crystal; symmetry; functional; modulus of elasticity in shear [GPa]; elastic modulus [GPa]; lateral contraction ratio ν; calculated density [g/cm^3]; incompressibility K [GPa]; AU
rhombohedral Sr₃Rh₇P₂; R-3m, no. 166; r2SCAN; 48.3; 126; 0.30; 7.98; 106; 0.39
orthorhombic CoGa₂Al; Cmcm, no. 63; r2SCAN; 59.1; 152; 0.29; 6.74; 113; 1.6
tetragonal ScHfTi₂As₂; I4mm, no. 107; r2SCAN; 79.3; 198; 0.25; 7.41; 131; 0.64
Sc2Cr3Si4; P41212; r2SCAN; 103; 235; 0.14; 4.56; 109; 0.11